{"formula": "Ba3Sr4O7", "sg": "Immm, #71", "xc": "r2SCAN meta-GGA", "energy of formation [eV per atom]": -2.85}
{"formula": "HfCo4Si2", "sg": "P42/mnm", "xc": "r2SCAN meta-GGA", "energy of formation [eV per atom]": -0.45}